Calculated properties

| formula | space group | method | average nearest-neighbor distance around Sb (CN = 4) [Å] |
|---|---|---|---|
| Al2B2PSbAs2 | P1, No. 1 | r2SCAN | 2.442 |
| Hf3ZrNi4Ga2Sb2 | C2, No. 5 | HSE06 | 2.572 |
| Bi3Sb5O4S8 | Imm2 | r2SCAN+D3(BJ) | 2.475 |